## Al(C2H5)* → Al* + C2H5* on the Al/Ir-terminated IrAl(110) surface
rev-vdW-DF2 results
remark: this method puts whole depositions too far uphill
reaction energy (each species adsorbed separately): 0.70 eV

## dissociative electron attachment to gas-phase WCl4(NH2) yielding Cl⁻ and WCl3(NH2)
r2SCAN-D4//ωB97X-D3(BJ) results
remark: not checked against measurements
thermochemical threshold energy at 0 K: -0.02 eV